Relaxed structures from a DFT study of an O vacancy near the interface of Al2SiO5 on GaN(0001)

They can include metastable forms and reference structures, such as a clean host or a free molecule. Learned potentials proposed many of the starting structures, and made any amorphous part.

A periodic cell (Al60Ga150H8N150O151Si30), relaxed in HSE06:
549
Lattice="11.037 11.47 0 -11.92 11.47 0 0.5053 -0.5656 23.5528" pbc="T T T"
N 4.944 6.299 0.012
N -1.165 7.831 0.021
N -10.494 10.134 0.048
N 1.004 10.121 0.034
N -8.335 12.39 0.043
N 3.151 12.399 0.041
N 0.471 1.667 0.057
N 2.712 3.943 0.112
N -3.396 5.556 0.073
N -4.244 8.613 0.054
N 7.223 8.599 0.063
N -2.095 10.865 0.065
N 9.375 10.869 0.085
N 0.034 13.123 0.057
N 2.256 15.435 0.096
N -3.852 17.018 0.082
N -1.649 19.311 0.071
Ga -3.463 12.186 0.491
Ga 8.027 12.205 0.51
Ga -6.543 12.971 0.505
Ga 4.948 12.972 0.505
Ga 7.139 15.208 0.544
Ga 3.194 19.006 0.539
Ga -0.78 3.019 0.637
Ga 1.452 5.301 0.622
Ga -1.59 6.011 0.593
Ga -4.779 6.827 0.621
Ga 3.662 7.564 0.622
Ga 0.614 8.305 0.617
Ga -5.635 9.837 0.568
Ga 5.862 9.852 0.586
Ga -8.668 10.553 0.596
Ga 2.812 10.567 0.609
Ga -1.231 14.461 0.644
Ga -4.346 15.196 0.553
Ga -7.411 15.985 0.602
Ga 4.07 15.988 0.583
Ga 0.976 16.766 0.634
Ga -2.05 17.47 0.618
Ga -5.229 18.286 0.638
Ga -2.52 9.064 0.695
Ga -11.815 11.385 0.717
Ga -0.328 11.367 0.708
Ga -9.677 13.653 0.705
Ga 1.803 13.664 0.694
Ga 0.135 19.8 0.658
Ga -2.989 20.549 0.727
N -3.877 3.742 2.513
N -7.863 7.561 2.534
N -5.632 9.882 2.531
N 5.853 9.888 2.545
N -3.448 12.154 2.475
N 8.034 12.162 2.489
N -6.524 12.917 2.486
N 4.959 12.918 2.485
N -4.319 15.207 2.521
N -0.783 2.985 2.587
N 1.44 5.298 2.582
N -1.647 6.04 2.558
N -4.753 6.81 2.579
N 3.631 7.574 2.58
N 0.573 8.326 2.566
N -2.522 9.094 2.618
N -8.722 10.616 2.559
N 2.761 10.621 2.565
N -11.825 11.381 2.636
N -0.341 11.373 2.626
N -9.627 13.66 2.627
N 1.852 13.663 2.618
N -1.228 14.444 2.591
N -7.404 15.972 2.569
N 4.071 15.969 2.554
N 0.986 16.765 2.584
N -2.094 17.506 2.575
N -5.195 18.278 2.593
N 0.118 19.802 2.591
N -2.974 20.57 2.643
Ga -2.561 2.475 3.171
Ga 2.753 3.997 3.2
Ga -0.328 4.772 3.205
Ga -3.425 5.529 3.174
Ga -6.53 6.29 3.169
Ga 4.955 6.286 3.196
Ga 1.885 7.063 3.239
Ga -1.195 7.815 3.217
Ga -4.314 8.594 3.193
Ga 7.158 8.592 3.214
Ga -7.398 9.339 3.177
Ga 4.087 9.356 3.203
Ga -10.476 10.115 3.236
Ga 1.004 10.107 3.23
Ga -2.125 10.891 3.213
Ga 9.352 10.898 3.228
Ga -5.203 11.657 3.169
Ga 6.28 11.666 3.179
Ga -8.275 12.392 3.202
Ga 3.205 12.4 3.202
Ga 0.089 13.165 3.247
Ga -3.007 13.932 3.172
Ga -6.083 14.697 3.17
Ga 5.397 14.703 3.163
Ga 2.311 15.469 3.195
Ga -0.776 16.232 3.213
Ga -3.872 16.991 3.188
Ga 1.443 18.532 3.233
Ga -1.646 19.284 3.233
Ga 0.527 1.703 3.252
N -2.551 2.466 5.129
N -3.426 5.526 5.135
N -6.529 6.291 5.129
N 4.951 6.29 5.148
N -4.317 8.595 5.149
N -7.405 9.351 5.141
N -5.197 11.653 5.13
N 6.282 11.656 5.138
N -2.994 13.931 5.129
N -6.084 14.699 5.128
N 5.396 14.702 5.122
N -3.87 16.993 5.145
N 0.539 1.696 5.197
N 2.746 3.989 5.159
N -0.33 4.762 5.154
N 1.872 7.064 5.184
N -1.204 7.83 5.168
N 7.158 8.594 5.165
N 4.076 9.357 5.159
N -10.489 10.121 5.184
N 0.991 10.119 5.18
N -2.111 10.889 5.162
N 9.366 10.891 5.173
N -8.286 12.4 5.159
N 3.193 12.403 5.159
N 0.099 13.163 5.193
N 2.304 15.459 5.153
N -0.775 16.227 5.159
N 1.429 18.532 5.178
N -1.651 19.298 5.179
Ga 0.097 -0.089 5.829
Ga 2.313 2.209 5.811
Ga -0.788 2.982 5.784
Ga -3.877 3.74 5.761
Ga 4.513 4.508 5.777
Ga 1.434 5.272 5.795
Ga -1.657 6.039 5.769
Ga -4.766 6.802 5.759
Ga 6.713 6.8 5.775
Ga -7.833 7.567 5.792
Ga 3.645 7.57 5.802
Ga 0.557 8.342 5.826
Ga -2.55 9.098 5.787
Ga 8.927 9.1 5.796
Ga -5.646 9.866 5.782
Ga 5.834 9.871 5.797
Ga -8.721 10.617 5.818
Ga 2.754 10.622 5.824
Ga -0.345 11.378 5.825
Ga -3.434 12.157 5.789
Ga 8.045 12.164 5.794
Ga -6.525 12.923 5.779
Ga 4.953 12.929 5.78
Ga 1.871 13.68 5.809
Ga -1.231 14.445 5.784
Ga -4.319 15.204 5.767
Ga 4.072 15.982 5.768
Ga 0.992 16.741 5.792
Ga -2.1 17.505 5.776
Ga 0.116 19.812 5.824
N -0.782 2.98 7.735
N -3.878 3.736 7.716
N 4.503 4.511 7.728
N 1.436 5.277 7.742
N -1.647 6.041 7.714
N -4.774 6.799 7.712
N 6.705 6.798 7.724
N -7.834 7.564 7.738
N 3.644 7.566 7.747
N -2.548 9.095 7.743
N 8.93 9.096 7.749
N -5.652 9.87 7.737
N 5.826 9.871 7.749
N -3.424 12.158 7.739
N 8.055 12.161 7.743
N -6.538 12.932 7.727
N 4.94 12.934 7.728
N -1.224 14.446 7.735
N -4.319 15.202 7.72
N 4.061 15.982 7.722
N 0.994 16.745 7.739
N -2.089 17.508 7.718
N 0.088 -0.094 7.793
N 2.305 2.205 7.78
N 0.568 8.36 7.779
N -8.731 10.615 7.783
N 2.746 10.617 7.788
N -0.353 11.374 7.792
N 1.863 13.675 7.779
N 0.126 19.828 7.777
Ga -3.426 5.536 8.301
Ga -5.204 11.666 8.342
Ga 6.275 11.67 8.345
Ga -3.868 17.003 8.306
Ga 0.522 1.699 8.389
Ga -2.543 2.478 8.37
Ga 2.751 4.006 8.391
Ga -0.327 4.762 8.353
Ga -6.533 6.282 8.394
Ga 4.943 6.281 8.401
Ga 1.887 7.059 8.391
Ga -1.204 7.826 8.36
Ga -4.324 8.582 8.354
Ga 7.154 8.582 8.362
Ga -7.408 9.328 8.421
Ga 4.068 9.33 8.429
Ga -2.131 10.869 8.419
Ga 9.349 10.871 8.421
Ga -8.28 12.393 8.407
Ga 3.198 12.394 8.411
Ga 0.082 13.167 8.39
Ga -2.984 13.943 8.371
Ga -6.098 14.718 8.362
Ga 5.381 14.721 8.359
Ga 2.311 15.475 8.388
Ga -0.768 16.229 8.353
Ga 1.447 18.528 8.383
Ga -1.646 19.294 8.359
Ga -10.489 10.138 8.467
Ga 0.988 10.138 8.473
N -3.405 5.549 10.228
N -3.847 17.016 10.232
N -2.53 2.494 10.331
N -0.313 4.757 10.304
N 1.891 7.055 10.324
N -1.171 7.814 10.298
N -4.338 8.57 10.295
N 7.141 8.569 10.301
N -5.212 11.698 10.266
N 6.268 11.699 10.268
N -2.971 13.962 10.332
N -6.108 14.736 10.309
N 5.372 14.737 10.306
N -0.754 16.224 10.304
N 1.451 18.524 10.316
N -1.614 19.281 10.296
N 0.501 1.695 10.354
N 2.737 4.006 10.36
N -6.54 6.258 10.353
N 4.936 6.258 10.36
N -7.409 9.298 10.373
N 4.068 9.3 10.383
N -2.173 10.862 10.399
N 9.307 10.861 10.4
N -8.283 12.386 10.378
N 3.196 12.386 10.382
N 0.062 13.163 10.355
N 2.297 15.474 10.358
N -10.504 10.171 10.481
N 0.975 10.171 10.491
Ga -3.881 3.797 10.849
Ga -1.649 6.041 10.848
Ga -2.09 17.509 10.847
Ga 2.285 2.205 10.882
Ga -4.761 6.779 10.88
Ga 6.717 6.776 10.883
Ga -5.637 9.885 10.895
Ga 5.843 9.886 10.896
Ga -6.52 12.938 10.937
Ga 4.961 12.94 10.935
Ga 1.844 13.675 10.887
Ga -4.323 15.263 10.851
Ga 0.138 19.793 10.938
Ga -0.78 3.01 10.973
Ga 4.495 4.506 11.043
Ga 1.428 5.301 10.96
Ga 0.58 8.323 10.952
Ga -2.571 9.021 10.994
Ga 8.909 9.02 10.995
Ga -0.439 11.409 11.045
Ga 11.042 11.41 11.041
Ga -3.485 12.189 10.959
Ga 7.996 12.189 10.957
Ga -1.22 14.476 10.974
Ga 4.056 15.977 11.039
Ga 0.989 16.771 10.954
Ga -7.843 7.521 11.102
Ga 3.635 7.521 11.111
Ga -8.666 10.591 11.105
Ga 2.813 10.593 11.116
H -2.457 8.664 12.48
H -2.894 20.133 12.481
O -5.485 10.348 12.607
O 5.996 10.345 12.609
O 2.224 2.1 12.743
O -3.908 3.835 12.698
O -1.687 5.678 12.693
O -4.63 6.413 12.668
O 1.789 13.558 12.75
O -4.352 15.302 12.699
O -2.13 17.141 12.691
O -5.077 17.875 12.669
O 0.507 19.651 12.749
O 0.954 8.182 12.768
O -3.588 12.564 12.829
O 7.898 12.561 12.827
O -6.475 13.3 12.795
O 5.01 13.295 12.795
O -0.4 0.384 12.894
O -0.379 3.166 12.88
O 4.146 4.166 12.917
O 1.174 5.458 12.861
O 3.551 7.074 12.887
O -8.196 10.435 12.874
O 3.28 10.448 12.89
O -0.846 11.853 12.897
O -0.814 14.63 12.882
O 3.713 15.631 12.911
O 0.736 16.925 12.856
O 3.114 18.542 12.878
Al -4.821 13.741 13.417
Al 6.666 13.74 13.411
Al 0.608 1.785 13.509
Al -0.348 4.837 13.493
Al -3.285 5.438 13.498
Al 0.169 13.246 13.516
Al -0.786 16.304 13.484
Al -3.728 16.901 13.497
Al -8.065 13.718 13.603
Al 3.421 13.709 13.604
Al 2.137 6.665 13.786
Al 1.707 18.122 13.783
Al -2.429 11.666 13.88
Al 9.055 11.66 13.877
O -3.347 10.102 13.996
O 8.135 10.097 14.001
Si -5.032 10.084 14.091
Si 6.449 10.078 14.091
Si 0.543 8.819 14.197
Si 0.104 20.285 14.178
Al -5.123 7.047 14.27
Al 6.351 7.04 14.269
Si 4.262 4.772 14.446
O -10.153 10.198 14.44
Si -8.619 10.798 14.368
Si 2.861 10.8 14.388
Si 3.835 16.236 14.44
O -0.993 8.894 14.475
O 1.328 10.2 14.462
O -1.431 20.348 14.472
O -3.351 7.043 14.61
O 5.949 8.646 14.613
O -5.531 8.651 14.614
O -8.476 12.364 14.628
O -3.796 18.504 14.607
O 3.014 12.368 14.652
O 5.547 5.606 14.832
Al -2.653 8.645 14.842
Al 8.828 8.633 14.837
O 5.116 17.075 14.826
O -2.707 4.491 14.865
O -3.155 15.952 14.867
O 2.942 5.525 15.106
O 1.143 7.537 15.091
O -4.837 13.892 15.089
O 6.665 13.878 15.083
O -7.849 14.73 15.136
O 3.649 14.725 15.132
O 2.511 16.983 15.095
O 0.711 19.005 15.071
O 0.773 1.723 15.183
O -5.447 11.187 15.162
O 6.029 11.179 15.161
O 0.335 13.165 15.189
O -0.276 5.249 15.275
O -0.726 16.72 15.262
O -2.223 12.241 15.457
O 9.276 12.221 15.457
O -7.931 10.288 15.828
O 3.546 10.282 15.849
Si -1.708 4.758 16.028
Si -2.154 16.228 16.024
O 8.608 9.227 16.408
O -2.874 9.263 16.403
Al -0.335 18.223 16.429
Al 0.106 6.754 16.461
Al 1.064 0.815 16.556
Al -6.32 11.114 16.643
Al 5.164 11.096 16.645
Al 0.632 12.282 16.578
Si -5.268 13.927 16.586
Si 6.228 13.905 16.578
Al 3.185 13.869 16.742
O -1.373 3.357 16.828
O -6.631 13.006 16.843
O 4.864 12.986 16.837
Al -8.316 13.898 16.756
O -1.815 14.839 16.843
O 1.78 3.518 16.949
O -10.703 10.574 16.874
O 0.791 10.568 16.907
O 1.334 14.976 16.948
Al 2.775 5.063 16.967
O -1.775 6.105 16.966
Al -2.448 12.833 17.01
Al 9.049 12.839 17
Al 2.341 16.51 16.961
O -2.225 17.578 16.956
O -5.342 15.375 17.237
O 6.152 15.351 17.23
O 2.253 12.449 17.307
O -9.237 12.456 17.29
O -0.318 8.155 17.413
Al -8.826 10.64 17.376
Al 2.657 10.631 17.407
O 1.029 17.65 17.415
O -0.753 19.619 17.394
O 1.471 6.195 17.471
O -4.161 13.102 17.535
O 7.334 13.078 17.524
Al 0.236 3.228 17.667
O 3.905 6.657 17.685
Al -0.205 14.702 17.675
O 3.453 18.071 17.702
O 3.993 3.913 17.758
O 6.71 6.748 17.794
O -4.761 6.763 17.767
Si -3.341 9.707 17.825
Si 8.147 9.698 17.824
O -4.951 10.144 17.775
O 6.536 10.132 17.763
O 3.56 15.349 17.751
O -0.171 1.38 17.859
O -0.615 12.854 17.868
Si 0.393 9.419 18
Si -0.041 20.889 17.967
O -9.448 9.049 18.187
O -7.276 10.807 18.201
O 4.216 10.803 18.216
O -2.566 11.202 18.227
O 8.931 11.181 18.221
Al -3.477 18.193 18.237
Al -3.036 6.724 18.253
O 2.017 9.042 18.256
Si -6.159 6.89 18.537
Si 5.31 6.92 18.548
Al 2.44 7.314 18.513
Al 1.974 18.788 18.454
Al 5.11 15.545 18.604
Al -6.38 15.588 18.613
O -3.032 8.447 18.799
O 8.447 8.438 18.809
O -0.157 4.071 19.121
O -0.595 15.554 19.135
Al -6.054 10.061 19.212
Al 5.458 10.085 19.223
O -0.254 10.206 19.213
Al -1.184 11.632 19.246
Al 10.312 11.619 19.238
O -0.668 21.667 19.197
O -2.625 5.301 19.29
O -6.519 8.301 19.273
O 4.991 8.326 19.311
O -3.071 16.769 19.277
O -2.311 2.534 19.438
Al -4.396 13.228 19.397
Al 7.107 13.205 19.385
O -2.749 14.001 19.443
O 5.299 5.619 19.594
O 5.759 14.283 19.65
O 4.927 17.047 19.563
Si -1.688 4.076 19.67
O -5.727 14.331 19.655
Si -2.139 15.543 19.65
O 6.682 11.548 19.965
O -4.866 11.59 19.988
O 2.354 6.879 20.143
O 1.616 18.416 20.055
O -0.785 0.887 20.895
O -1.224 12.37 20.902
O -6.155 10.027 21.073
O 5.339 10.085 21.096
O 1.435 2.583 21.311
O -1.33 3.757 21.285
O 0.072 5.948 21.299
O -2.108 7.411 21.297
O -3.476 9.879 21.338
O -10.181 11.09 21.313
O 1.318 11.066 21.308
O 7.224 13.438 21.349
O -4.253 13.496 21.346
O 0.988 14.029 21.32
O -1.779 15.269 21.278
O 1.87 16.198 21.331
O -2.57 18.77 21.328
O 2.383 4.744 21.392
O -5.143 7.504 21.359
O 6.244 7.501 21.416
O 0.297 8.587 21.411
O -8.574 9.015 21.381
O 2.969 9.02 21.388
O 8 9.818 21.353
O -7.308 14.042 21.432
O 4.17 14.098 21.423
Al -2.033 2.124 21.533
Al -5.812 5.875 21.516
Si 2.913 6.316 21.546
Al -6.881 8.435 21.54
Si -4.76 10.818 21.479
Si 6.764 10.824 21.488
Al -2.477 13.608 21.536
Si -5.693 14.423 21.526
Si 5.803 14.407 21.516
O 6.253 15.949 21.507
O -5.306 15.984 21.532
O -0.188 17.49 21.475
Si 1.975 17.829 21.504
O 3.605 18.145 21.511
O -0.233 20.113 21.467
Al 0.488 4.276 21.576
Al 5.536 5.877 21.564
Al 4.645 8.515 21.589
Al 0.021 15.701 21.594
Al 0.842 1.002 21.75
Al 7.878 8.113 21.726
Al -3.576 8.171 21.711
Al 3.063 3.189 21.818
Si -0.607 7.283 21.797
Si -9.977 9.583 21.827
Si 1.538 9.555 21.815
Al 0.409 12.442 21.751
Al 2.609 14.68 21.804
Si -1.073 18.779 21.867
H -2.932 5 22.607
H -1.587 10.227 22.601
H 9.886 10.226 22.621
H -7.881 11.835 22.578
H 3.605 11.833 22.576
H -3.388 16.47 22.616
N -4.757 11.136 23.255
N 6.749 11.138 23.264
N -2.003 1.933 23.434
N 2.419 6.521 23.375
N -2.452 13.395 23.432
N -5.605 14.168 23.433
N 5.879 14.164 23.421
N 1.866 17.994 23.375
N 0.241 4.189 23.516
N -6.004 5.718 23.536
N -6.853 8.741 23.502
N 4.64 8.755 23.527
N -0.231 15.635 23.526
